Simulation summary

* orthorhombic NiCoTa (space group Imma): DFT (LDA) (remark: doubtful: it includes the strain energy of another functional's geometry) excess enthalpy over a mechanical mixture of Fd-3m TaCo2 and Fd-3m TaNi2 -27.21 meV atom⁻¹